formula  space group  case  functional  result  measured
Mg₄O₇Zn₃  I4/mmm, no. 139  point defect Ag_Zn (site 2 of 2), with 6.67% silver  SCAN+rVV10  calculated widest gap near the Fermi level 1.302 eV; calculated gap between filled and empty levels 0.304 eV  -
Mo₂Se₈VW  P3m1, no. 156  neutral point defect v_Se (site 5 of 8), calculated in a cell of 36 atoms  r2SCAN+rVV10  mean outward shift of the defect site's first shell of neighbours -0.011 Å; largest shift of a host atom 0.079 Å  -
RuTa₂  P4/mmm, no. 123  (1 0 1) surface plane, 12.1 Å thick  MACE-MPA-0 (machine-learned potential)  surface energy 2.7 J/m²  -
CoCuNi₂  R3̄m, no. 166  (112̄0) surface plane, 4.9 Å thick  PBEsol  magnetic moment 0.8 μB per atom  -
BaO₆RhTe  P312, no. 149  (112̄0) surface plane, 7.8 Å thick  PBEsol  surface energy 1.0 J/m²  -
K2Ca2SbBi  P4mm  -  r2SCAN+D4  calculated widest gap near the Fermi level 1.773 eV; calculated gap between filled and empty levels 1.773 eV  -
perovskite BaO₃Sn  -  point defect Fe_Sn, site fraction 1/8  HSE06  calculated widest gap near the Fermi level 1.863 eV; calculated gap between filled and empty levels 0.000 eV; net spin moment of the cell 4 μB; largest spin moment on one atom 3.849 μB  undoped BaO3Sn (Pm-3m): band gap = 3.0 eV
Hf10ZrTiSn4Ge2  Imm2  -  r²SCAN  density of states within about 0.4 eV of the Fermi level 0.438 states/eV per atom; energy of mixing from Hf5ZrSn2Ge and Hf5TiSn2Ge in the Amm2 structure 3.064 meV/atom  -
BaCaGe  Pnma, no. 62  point defect Mg_Ca, site fraction 1/8  HSE06  calculated widest gap near the Fermi level 0.695 eV; calculated gap between filled and empty levels 0.695 eV  -
BaGa₄O₇  Pmn2₁, no. 31  point defect Al_Ga (site 1 of 2), site fraction 1/16  HSE06  calculated widest gap near the Fermi level 4.717 eV; calculated gap between filled and empty levels 4.717 eV  -
AgScZn₂  Fm3̄m, no. 225  -  HSE06  calculated band gap 0.0 eV  -
IrNi₄Pd₃Si₈  Cm, no. 8  neutral point defect V_Ni (site 2 of 3), calculated in a cell of 32 atoms  r2SCAN+rVV10  density of states within about 0.4 eV of the Fermi level 0.292 states/eV per atom  -